First-principles data

[hybrid DFT (HSE06)] rutile SnO2 (P42/mnm), In on Sn's site next to Nb on Sn's site, charge +1, spin 1/2, about Cs symmetry, nucleus: Sn with 6 O at 2.05 to 2.08 Å, 4.77 Å from the atom with the most spin, mean of 2 alike (remark: the isotropic part lacks core polarization): isotropic ¹¹⁹Sn hyperfine coupling constant A_iso = 17.1 MHz, anisotropic ¹¹⁹Sn hyperfine coupling constant b (A∥ = a + 2b) = -0.88 MHz